Simulation summary

When a (11$\bar{2}$0)-oriented surface of PtFe$_{5}$ (R$\bar{3}$m, No. 166) (7.7 Å thin film) is calculated with EAM (force field) (remark: not the ground state), the surface energy per unit area is -0.1 J/m².
We ran DFT (LDA) on Pt-site In (InPt) (next to 3 Se and 3 Te) in a sheet of Pt$_{3}$Se$_{4}$Te$_{2}$ (on 1 of 9 sublattice sites) (remark: doubtful) and found that its E$_{vac}$ − E$_{F}$ is 5.2 eV.
When a (110)-oriented surface of B2 CoSc (10.9 Å thin film) is calculated with HSE03 (remark: doubtful), the E$_{vac}$ − E$_{F}$ is 4.1 eV.
We ran MS-PBEl on RuHf$_{2}$Ge$_{2}$ (P4/mbm, No. 127) (remark: doubtful: it includes the strain energy of another functional's geometry) and found that its formation enthalpy is -0.7 eV per atom.
We ran r²SCAN+rVV10 on double perovskite WNiCa$_{2}$O$_{6}$ and found that its formation enthalpy is -2.7 eV per atom.
When Cd$_{2}$BaRb$_{2}$Se$_{4}$ (C2/m, No. 12) is calculated with hybrid DFT (HSE06), the formation enthalpy is -1.3 eV per atom.
When SrRuNiO6 (P312) is calculated with SevenNet-l3i5 (machine-learned potential), the atomic volume is 13 Å^3/atom.
When the (100) surface of Pd2NiAu3Sn6 (C2/m) (10.8 Å film) is calculated with DFT (r2SCAN), the surface energy per unit area is 0.8 J/m².
We ran TPSS on a (10$\bar{1}$0)-oriented surface of AlAgSe$_{2}$ (R$\bar{3}$m, No. 166) (6.4 Å thin film) and found that its electron affinity is 4.5 eV.
When a neutral O interstitial defect ($\mathrm{O_{i}}$) in Al$_{2}$Ag$_{3}$Au$_{3}$ (P$\bar{6}$2m, No. 189) (periodic cell with 24 atoms) is calculated with DFT (r2SCAN), the density of electronic states g(E) within roughly 0.4 eV on either side of the Fermi level is 0.189 states/eV per atom.
When a (10$\bar{1}$1)-oriented surface of ilmenite-type MnNaCl$_{3}$ (5.4 Å thin film) is calculated with hybrid DFT (HSE06), the electron affinity is 2.0 eV.
We ran DFT (LDA) on the (010) surface of Ge3O4 (Pbam) (8.4 Å film) and found that its calculated energy band gap is 2.1 eV.
When Al substituting for Ga in Au2GaSn2 (Cmc21) (1 in 6) is calculated with r²SCAN+D3(BJ), the substitution energy is -0.2 eV.
When CaB4 (Pnma) is calculated with MACE-MPA-0 (machine-learned potential), the compression modulus is 147 GPa.
When MoNbAs$_{2}$ (Pc, No. 7) is calculated with PET-MAD-S 1.6 (machine-learned potential), the compression modulus is 161 GPa.
We ran DFT (r2SCAN) on O-site Cl (ClO) (next to 1 Cu and 2 Mo) in MoCuO$_{4}$-III (P$\bar{1}$, No. 2) (with 12.5% chlorine) (remark: not the ground state) and found that its a-axis length is 5.212 Å, its b is 5.101 Å, its lattice parameter c is 6.006 Å, its mean distance between the dopant and its 3 nearest neighbours is 2.546 Å and its change in cell volume per atom is 16.99 %.
We ran hybrid DFT (HSE06) on a (010)-oriented surface of CoFe$_{3}$Mn (Cm, No. 8) (3.9 Å thin film) (remark: doubtful: it includes the strain energy of another functional's geometry) and found that its surface energy per unit area is 2.0 J/m².
When a neutral S vacancy (site 1 of 2) in a sheet of Sb2SSeTe (20-atom cell) is calculated with DFT (LDA), the VBM depth below vacuum is 4.6 eV.
We ran r²SCANh on AuAgF6 (R-3) and found that its calculated maximum gap around the Fermi energy is 0.698 eV and its calculated HOMO-LUMO gap is 0.698 eV.
We ran DFT (r2SCAN) on the (100) surface of Pt7Ga2Sn (I4/mmm) (4.0 Å film) and found that its surface energy per unit area is 1.6 J/m².
When Ge-site Nb (NbGe) in ilmenite-type ZnGeO$_{3}$ (on 1 of 8 sublattice sites) is calculated with DD-r²SCANH, the calculated maximum gap around the Fermi energy is 3.518 eV, the calculated HOMO-LUMO gap is 2.037 eV, the total magnetic moment per cell is 1 Bohr magnetons and the maximum atom-resolved spin moment is 0.556 Bohr magnetons.
We ran DFT (r2SCAN) on a neutral Ir-on-Al antisite defect (IrAl) in AlIrNbLi (F$\bar{4}$3m, No. 216) (periodic cell with 32 atoms) (remark: doubtful: the moment doesn't fit the electron count, so bands are partly filled on this k-mesh) and found that its total magnetic moment per cell is 2.889 Bohr magnetons and its maximum atom-resolved spin moment is 1.046 Bohr magnetons.
When Y$_{3}$GeTe$_{2}$ (P$\bar{3}$m1, No. 164) is calculated with HSE12, the density of electronic states g(E) within roughly 0.4 eV on either side of the Fermi level is 0.266 states/eV per atom.
When Al$_{2}$CoF$_{9}$ (P$\bar{3}$m1, No. 164) is calculated with DFT (r2SCAN) (remark: doubtful: the run may have ended in a false, metastable or unconverged electronic or spin state), the density of electronic states g(E) within roughly 0.4 eV on either side of the Fermi level is 0.228 states/eV per atom.
When a (101)-oriented surface of Zr$_{5}$Te$_{4}$ (I4/m, No. 87) (3.6 Å thin film) is calculated with DFT (r2SCAN), the density of electronic states g(E) within roughly 0.2 eV on either side of the Fermi level is 0.734 states/eV per atom.
When a (010)-oriented surface of AlIn$_{2}$P$_{3}$ (Cm, No. 8) (6.1 Å thin film) is calculated with DFT (r2SCAN), the electron affinity is 4.8 eV.
We ran DFT (r2SCAN) on Hf-site Ta (TaHf) (8-fold site) in In$_{3}$Hf$_{5}$ (P6$_{3}$/mcm, No. 193) (on 1 of 20 sublattice sites) and found that its density of electronic states g(E) within roughly 0.4 eV on either side of the Fermi level is 0.734 states/eV per atom.
We ran PBEsol+DMFT on D019 GaFe$_{3}$ (P6$_{3}$/mmc, No. 194) and found that its largest long-lived d-shell local moment in the paramagnetic state is 1.656 Bohr magnetons and its maximum instantaneous local moment of a d shell is 2.284 Bohr magnetons.
We ran SG4 on Ag substituting for Al in AlB2 (P6/mmm) (1 in 24) and found that its density of electronic states g(E) within roughly 0.4 eV on either side of the Fermi level is 0.129 states/eV per atom.
When a neutral S vacancy ($\mathrm{Vac_{S}}$) (site 4 of 4) in VCsP$_{2}$S$_{7}$ (C2, No. 5) (periodic cell with 33 atoms) is calculated with hybrid DFT (HSE06), the calculated maximum gap around the Fermi energy is 2.223 eV, the calculated HOMO-LUMO gap is 2.223 eV, the total magnetic moment per cell is 6 Bohr magnetons and the maximum atom-resolved spin moment is 1.837 Bohr magnetons.
When the (100) surface of CaMgBi (I4/mmm) (6.8 Å film) is calculated with hybrid DFT (HSE06) (remark: doubtful: this k-mesh is coarse for a metal), the E$_{vac}$ − E$_{F}$ is 3.5 eV.
We ran PBE0 on Mg2SnZnO4 (Pm) and found that its calculated maximum gap around the Fermi energy is 2.766 eV and its calculated HOMO-LUMO gap is 2.766 eV.